zinc-blende gallium arsenide (space group F-43m), Ga–N complex (Ga_As–N_As), charge +1, spin 1/2, about C1 symmetry, nucleus: As with 4 Ga at 2.44 to 2.47 Å, 4.16 Å from the atom with the most spin | HSE06 (remark: the isotropic part lacks core polarization; in a test radical the isotropic part was over 25% off the all-electron value) | ⁷⁵As principal hyperfine coupling constant of smallest magnitude: -0.49 MHz | arsenic-75 hyperfine tensor eigenvalue with the middle absolute value: -3.72 MHz | ⁷⁵As principal hyperfine coupling constant of largest magnitude: 50.7 MHz